## amorphous InGaZnO4 cooled from the melt at 270 K/ps, In atom (neighbours O at 2.01, 2.06, 2.14, 2.26, 2.36 and 2.51 Å; nearest metal Ga at 3.01 Å; 5.23 Å from the defect) at an O vacancy (charge +1; the missing O was bonded to 2 Ga and 1 Zn; nearest metals Ga at 1.8 Å, Ga at 2.0 Å, Zn at 2.5 Å, Zn at 3.1 Å and In at 3.3 Å)
HSE06 on r²SCAN geometries results
remark: a learned potential made the glass; this form is never the stable one in HSE06
site-projected s spin magnetisation (PAW sphere): 0.001 electrons
p component of the local spin magnetization in the PAW sphere: 0.001 electrons
d spin density integrated over the atom's PAW sphere: 0.000 electrons